Compound & System & Theory & Remark & Result \\
\hline
defect complex of an oxygen vacancy and an added fluorine atom near the a-Al2O3/a-InGaZnO4 heterointerface & 2.0 Å into the amorphous Al2O3 from interface 1 & HSE06 & one site in one model; a lower structure may be missing; not checked against measurements & E_b(F) at E_F = E_V of a-InGaZnO4 (vs. free F atom, E_b > 0 means bound) 3.35 eV; binding energy E_b referenced to an isolated F atom, positive for a bound state, for the Fermi level at the middle of the amorphous InGaZnO4 band gap 4.66 eV; binding energy E_b referenced to an isolated F atom, positive for a bound state, for the Fermi level at the conduction band minimum of amorphous InGaZnO4 5.97 eV \\
N on O's site with added F near the interface of amorphous SiO2 on amorphous InGaZnO4 (model 2) & 6.4 Å into the amorphous InGaZnO4 from interface 1 & HISS & one site in one model; includes a wider rearrangement of the stack; an unsure charge correction; a nearby site is lower; a lower state of another sort isn't counted; not checked against measurements & binding energy of F relative to a free F atom (positive if bound), charge state +4 before and after binding 2.04 eV; E_b(F) at E_F = E_V of a-InGaZnO4 (vs. free F atom, E_b > 0 means bound) 2.04 eV \\